Simulation summary

Q: What does r²SCAN give for NbRh2Al3 (P4/mmm)?
A: The lowest optical phonon frequency at Γ (imaginary shown as negative) is 116.4 cm⁻¹.